Mo(OH)3 (space group R3c) was studied in r2SCAN+U+rVV10, where its density equals 4.05 g/cm^3 and its energy above the lowest-energy combination of other phases equals -1 meV/atom.

Ni4BeGe (nickel beryllium germanide) (space group P4/mmm) was studied in r²SCAN, where its bulk modulus K equals 209 GPa.